formula, space group, system, method, remark, result
AsSCl, P3m1, -, PET-MAD-S 1.6+D3(BJ) (machine-learned potential), -, modulus of rigidity (Hill average) 15.70 GPa; Young's modulus (Voigt–Reuss–Hill average) 39.29 GPa; elastic constant C11 80.12 GPa; elastic constant C12 29.70 GPa; elastic constant C13 8.63 GPa; elastic constant C33 26.49 GPa
super-Cmcm InSb, -, -1.2% [100] uniaxial strain, PBEsol, -, "DOS within ~0.4 eV of E_F 0.373 states/eV per atom; elastic strain energy 1.765 meV/atom; uniaxial stress (+ tensile, − compressive) -1.706 GPa"
Ga₆Se₅S, No. 156, "under uniaxial strain of +2.4% in the [11̄00] direction, other dimensions fixed", HSE06+D3(BJ), without LO-TO splitting, highest Γ-point phonon frequency 332 cm⁻¹
PbSn₃S₃Se, No. 8, -, HSE06, doubtful: the cell and its end members may not have kept one structure, energy relative to the composition-weighted average of Pb₄S₃Se and Sn₄S₃Se in their C2/m forms -4.011 meV/atom